crystal  space group  theory  volume [Å³ per atom]
IrPtNi2Si4  Pm  BLYP  14.4
γ′-trinickel aluminide  Pm-3m  LDA  10.5
PbSnF2Cl2  P4mm  r2SCAN  20.0
NbMo3Si3Ge  Pm  PET-OMat-S (machine-learned potential)  15.5